Computed values

r2SCAN-D4//ωB97X-D3(BJ) run on the gas-phase dissociative ionization e⁻ + CoCl2(SMe2) → CoCl2 + Me2S⁺ + 2 e⁻ (remark: not checked against measurements) finished: Eth (thermochemical, 0 K) = 9.46 eV